Simulation summary

| crystal | symmetry | method | spectral extent of optical hyperbolicity [eV] | ⟨ε_2^inter⟩ (800–2500 nm) |
|---|---|---|---|---|
| Ca2NiPtZn | Imm2 | r2SCAN | 0.00 | 23 |
| Y2Ni3PdGe4 | P-4m2 | r2SCAN | 0.00 | 28 |